a calculation of effective masses (r²SCAN on HSE06's structure, without spin-orbit coupling) run on PbGeTeO6 in P312 finished: r²SCAN mean hole effective mass m_h* = 0.70 m₀, DOS effective mass of electrons m_de = 0.43 m₀, minimum directional electron effective mass = 0.40 m₀, heaviest principal electron mass = 0.53 m₀, energy of the next band above the CBM at the same k-point, relative to the CBM = 2.71 eV, m*_DOS,h = 1.15 m₀
a calculation of effective masses (r²SCAN on HSE06's structure, without spin-orbit coupling) run on Y2MoO6 in I41/acd finished: r²SCAN mean hole effective mass m_h* = 2.01 m₀, DOS effective mass of electrons m_de = 5.20 m₀, minimum directional electron effective mass = 2.91 m₀, energy of the next band above the CBM at the same k-point, relative to the CBM = 0.01 eV, m*_DOS,h = 9.07 m₀, minimum eigenvalue of the hole effective-mass tensor = 1.34 m₀
a calculation of effective masses (r²SCAN on HSE06's structure, without spin-orbit coupling) run on K4BeP2 in R-3m finished: r²SCAN mean hole effective mass m_h* = 4.90 m₀, DOS effective mass of electrons m_de = 0.33 m₀, minimum directional electron effective mass = 0.33 m₀, heaviest principal electron mass = 0.36 m₀, energy of the next band above the CBM at the same k-point, relative to the CBM = 1.96 eV, m*_DOS,h = 15.50 m₀
a calculation of effective masses (r²SCAN on HSE06's structure, without spin-orbit coupling) run on NaLi2Sb in Fm-3m finished: r²SCAN mean hole effective mass m_h* = 0.42 m₀, DOS effective mass of electrons m_de = 0.63 m₀, minimum directional electron effective mass = 0.29 m₀, heaviest principal electron mass = 0.29 m₀, energy of the next band above the CBM at the same k-point, relative to the CBM = 1.74 eV, m*_DOS,h = 1.52 m₀
a calculation of effective masses (r²SCAN on HSE06's structure, without spin-orbit coupling) run on GaAlN2 in P-4m2 finished: r²SCAN mean hole effective mass m_h* = 1.18 m₀, DOS effective mass of electrons m_de = 0.25 m₀, minimum directional electron effective mass = 0.25 m₀, heaviest principal electron mass = 0.27 m₀, energy of the next band above the CBM at the same k-point, relative to the CBM = 0.59 eV, m*_DOS,h = 3.06 m₀